DFT results

* PbCuAu2Te4 [I-42m]: PBEsol wavenumber of the lowest-lying optical phonon at the Brillouin zone centre (negative if imaginary) 32.87 cm^-1
* Ca2SrBaS8 [P422]: SevenNet-l3i5 (machine-learned potential) wavenumber of the lowest-lying optical phonon at the Brillouin zone centre (negative if imaginary) 74.77 cm^-1